Computed values

| compound | case | theory | calculated bandgap [eV] | measured |
|---|---|---|---|---|
| body-centered cubic Ba | -1.5% biaxial strain parallel to (001) | HSEsol | 0.0 | unstrained Ba (bcc, Im-3m): band gap 0 eV (a metal, no gap) |